Calculated properties

Formula, System, Method, Remark, "χ (bulk CBM, two-surface average) [eV]"
isolated slab with 5 metal-atom layers built from bulk P21/c ZrO₂ in the (111) orientation, each surface carrying 1 added HF per 49 Å², one-shot HSE06 on r2SCAN+rVV10 orbitals and geometries, not checked against measurements; sensitive to the arrangement of H; the k-mesh can miss a band edge, 3.07
free-standing (110) slab of nonpolar orthorhombic (Pbcn) HfO₂ with 2 cation layers, "Miller indices referred to a 4.9 × 5.7 × 5.2 Å cell, clean surface", r2SCAN+rVV10, not checked against measurements; the k-mesh can miss a band edge, 1.75